First-principles data

According to r2SCAN+rVV10, orthorhombic MgAl₃SiP₅ [C222₁, no. 20] has a net spin moment of 0.00 μB per atom.
According to r2SCAN, Ba3Tb4O9 [P21] (remark: 4f moments left out) has a net spin moment of 0.00 μB per atom.
According to r2SCAN, triclinic Ba₄ZrN₄ [P1̄, no. 2] has a net spin moment of 0.00 μB per atom.
According to r2SCAN+U, monoclinic PbNiO₂ [C2/c, no. 15] has a net spin moment of 0.00 μB per atom.
At the r2SCAN+rVV10 level, Rb3Cd7TlIn3Sb13 [Cm] shows a net spin moment of 0.00 μB per atom.
At the r2SCAN level, orthorhombic CoTe₂ [Pnma, no. 62] shows a net spin moment of 0.00 μB per atom.
At the r2SCAN level, trigonal Ca₂C₁₂As [P3̄m1, no. 164] shows a net spin moment of 0.00 μB per atom.
At the PBEsol level, ZrAl3C3 [P63/mmc] shows a net spin moment of 0.00 μB per atom.
According to r2SCAN, hexagonal VCoSi [P6̄2m, no. 189] has a net spin moment of 0.46 μB per atom.
At the r2SCAN+rVV10 level, Cu3Sn2Si3P6 [I-43m] shows a net spin moment of 0.00 μB per atom.
At the r2SCAN+rVV10 level, cubic ordered Ga₀.₁₂₅Al₀.₈₇₅Sb [F4̄3m, no. 216] shows a net spin moment of 0.00 μB per atom.
At the r2SCAN level, Ti4CAs3 [P63/mmc] shows a net spin moment of 0.20 μB per atom.
According to r2SCAN+rVV10, rhombohedral BiSb₃Te₆ [R3̄m, no. 166] has a net spin moment of 0.00 μB per atom.
At the r2SCAN+rVV10 level, trigonal CsAgIn₂Te₄ [P3₁21, no. 152] shows a net spin moment of 0.00 μB per atom.
At the r2SCAN+rVV10 level, orthorhombic LiMg₃Pd₃GeSb₂ [Imm2, no. 44] shows a net spin moment of 0.00 μB per atom.
According to r2SCAN+U, triclinic Mg₈Ni₃Mn₂O₁₃ [P1, no. 1] has a net spin moment of 0.08 μB per atom.